Computed values

| formula | symmetry | method | remark | energy of formation [eV per atom] |
|---|---|---|---|---|
| HgGeAsBi | R3m, rhombohedral | DFT (LDA) | doubtful: it includes the strain energy of another functional's geometry | 0.3 |
| sodium osmium oxide Na<sub>2</sub>OsO<sub>4</sub> | P-62m, hexagonal | SevenNet-l3i5 (machine-learned potential) | - | -1.4 |
| lithium iodide Li<sub>2</sub>I<sub>3</sub> | R-3c, rhombohedral | SevenNet-l3i5 (machine-learned potential) | - | -1.0 |
| Ta<sub>2</sub>Ti<sub>2</sub>CN<sub>3</sub> | Cm, monoclinic | DFT-PBEsol | - | -1.2 |
| yttrium titanium oxide YTiO<sub>3</sub> | Pm-3m, cubic | DFT (LDA) | - | -3.4 |
| ordered Mg<sub>0.5</sub>Cd<sub>0.5</sub>B<sub>2</sub>C<sub>2</sub> | P2/m, monoclinic | DFT-PBE | - | 0.0 |
| scandium indium aluminum nitride ScInAlN<sub>3</sub> | P4mm, tetragonal | rev-vdW-DF2 | doubtful: it includes the strain energy of another functional's geometry | -1.0 |
| calcium vanadium oxide Ca<sub>3</sub>VO<sub>4</sub> | Pm-3m, cubic | DFT-PBEsol | - | -2.6 |
| In<sub>2</sub>GeSiO<sub>7</sub> | Cm, monoclinic | PW91 | doubtful: it includes the strain energy of another functional's geometry | -1.9 |
| RuCoPt2Si8 | P4mm | MACE-MPA-0 (machine-learned potential) | - | -0.4 |
| titanium aluminum carbide Ti<sub>4</sub>AlC<sub>3</sub> | P6<sub>3</sub>/mmc, hexagonal | PET-OMAD-S (machine-learned potential) | - | -0.9 |
| fluorite-type PtGa<sub>2</sub> | - | DFT-PBEsol | - | -0.6 |